Calculated properties

With r²SCAN, we obtain for chalcopyrite BeGeAs₂ a calculated bandgap of 0.9 eV.

Calculations on ZnBe2S3 (space group Fdd2) with HSE06 yield a calculated bandgap of 4.1 eV.